CsLiHg2Br6 (space group P1)
functional: r2SCAN+rVV10
bulk modulus B: 15 GPa

GaNbO4 (space group Pnc2, orthorhombic)
functional: r²SCAN
E_form: -2.5 eV/atom